First-principles data

Formula  Case  Functional  Remark  Result
complex of one oxygen vacancy and one added chlorine atom near the boundary between an amorphous Al₂O₃ film and bixbyite-phase In₂O₃(001)  depth in a-Al₂O₃ = 0.1 Å, relative to interface 1  HISS  one site in one model; a nearby site is lower; a lower state of another sort isn't counted; a lower structure may be missing; not checked against measurements  binding energy (positive if bound) relative to a free Cl atom (Fermi level at the VBM of bixbyite In2O3) -0.80 eV; binding energy (positive if bound) relative to a free Cl atom (Fermi level at mid-gap of bixbyite In2O3) 0.97 eV
oxygen vacancy with incorporated chlorine near the interface of amorphous SiO₂ on amorphous InGaZnO₄, model 2  depth in a-InGaZnO₄ = 6.6 Å, relative to interface 1  HISS  one site in one model; a nearby site is lower; a lower state of another sort isn't counted; a lower structure may be missing; not checked against measurements  binding energy (positive if bound) relative to a free Cl atom (Fermi level at the VBM of amorphous InGaZnO4) 1.36 eV; binding energy (positive if bound) relative to a free Cl atom (Fermi level at mid-gap of amorphous InGaZnO4) 3.14 eV